Task: estimate the rev-vdW-DF2//r²SCAN+rVV10 result for MoCl5 adsorbed on a full inhibitor layer of phenylphosphonic acid (bound by PhPO3H2 → PC6H6O3* + ½ H2; 4.5 per nm²), less one molecule per cell, on pristine TiN(100) (1.78 nm² surface unit cell) (remark: not checked against measurements; the adsorbed precursor is ionized, so this holds only at about one per cell).
Answer: molecular adsorption energy (negative if bound) -1.66 eV

Task: estimate the RPBE//r²SCAN+rVV10 result for the reaction C2H5S* → C2H4 + SH* at a full inhibitor layer of diethyl disulfide (bound by Et2S2 → 2 C2H5S*; 2.7 per nm²) on bare Cu(111) (1.48 nm² cell) (remark: r2SCAN+rVV10 missed its lab check on layers' densities and losses).
Answer: reaction energy ΔE, products fully separated 0.54 eV

Q: What does transition-state theory on optB88-vdW//r²SCAN+rVV10 give for the reaction MoO2Cl2 → MoO2Cl* + Cl* at a full inhibitor layer of (dimethylamino)trimethylsilane (bound by SiMe3(NMe2) → SiC3H9* + C2H6N*; 1.1 per nm²) on (0001)-oriented Ru with a (2×2) superstructure of hcp-bound O (one O per four surface Ru atoms) (surface cell area 1.76 nm², p = 10 Pa) (remark: not checked against measurements; an upper limit; with estimated vibrations)?
A: The log10 of the net turnover frequency in s⁻¹ at 250 °C, neglecting competing reactions is 4.2, the log10 of the net turnover frequency in s⁻¹ at 400 °C, neglecting competing reactions is 3.9 and the log10 of the net turnover frequency in s⁻¹ at 550 °C, neglecting competing reactions is 1.0.

Q: What does r²SCAN+rVV10 give for the reaction Hf(MeCp)2Me(OMe) → Hf(MeCp)2(OMe)* + Me* (Hf(MeCp)2Me(OMe) = methoxo(methyl)bis(methylcyclopentadienyl)hafnium) at a full inhibitor layer of aniline (bound by aniline → C6H6N* + ½ H2; 2.7 per nm²), less one molecule per cell, on bare W(110) (1.48 nm² cell) (remark: not checked against measurements; a lower path may exist; an unconfirmed saddle)?
A: The transition-state energy referenced to the reactants at infinite separation is -0.19 eV, the energy barrier with respect to the adsorbed state is 1.04 eV and the transition-state energy difference between the inhibited and uninhibited surfaces (inhibited − uninhibited, each at its best site) is 2.90 eV.

Q: What does HSE06-D3(BJ)//r²SCAN+rVV10 give for the reaction Hf(NMe2)4 → HfC8H24N4(H)* (in which the surface's O-H bond parts, with what it took from the surface in brackets; Hf(NMe2)4 = tetrakis(dimethylamido)hafnium) at a full inhibitor layer of FC6H4NH2 (bound by FC6H4NH2 + OH* → C6H5NF* + H2O; 3.3 per nm²) on a-HfO2 with an OH site density of 6.7 sites/nm² (1.19 nm² surface unit cell) (remark: not checked against measurements; one patch of a glass that a learned potential made)?
A: The transition-state energy referenced to the reactants at infinite separation is -0.36 eV, the energy barrier with respect to the adsorbed state is 0.50 eV and the reaction energy with the products still adsorbed, referenced to the separated reactants is -0.71 eV.

Task: estimate the rev-vdW-DF2//r²SCAN+rVV10 result for dicobalt hexacarbonyl tert-butylacetylene adsorbed on SiOCH model surface of methylated a-SiO2 (2.8 Si-CH3/nm², 1.4 OH/nm²) (1.45 nm² surface unit cell) (remark: not checked against measurements; one patch of a glass that a learned potential made; the slab may have a lower form).
Answer: molecular adsorption energy (negative if bound) -0.66 eV

Task: estimate the optB88-vdW//r²SCAN+rVV10 result for the reaction Mo(NtBu)2(NMe2)* + H2 → MoH(NtBu)2* + HNMe2 on β-Si3N4(0001) with 6.0 OH and 6.0 NH per nm², carrying the product of O-H* + Mo(NtBu)2(NMe2)2 → O-Mo(NtBu)2(NMe2)* + HNMe2 (1.50 nm² surface unit cell) (remark: not checked against measurements; the precursor's own reaction is doubtful; the reference surface relaxed to a lower form; the slab has a lower form).
Answer: transition-state energy referenced to the reactants at infinite separation 1.44 eV, reaction energy with the products still adsorbed, referenced to the separated reactants -0.02 eV, ΔEr for non-interacting reactants going to non-interacting products 1.06 eV and ΔE_des (gaseous product) 1.07 eV